When CH3C(O)2CC(C)O(a) → CH3C(O)O(a) + CC(C)O(a) on the molybdenum (110) surface is calculated with optB88-vdW//rev-vdW-DF2 (remark: not checked against measurements), the reaction energy at infinite separation of the adsorbed species is -0.03 eV.
We ran optB88-vdW//rev-vdW-DF2 on the decomposition of surface-bound N(CH3)3 to surface-bound CH3N(CH2)CH3 and hydrogen adatom on Ru(0001) (remark: not checked against measurements) and found that its reaction energy at infinite separation of the adsorbed species is -0.24 eV.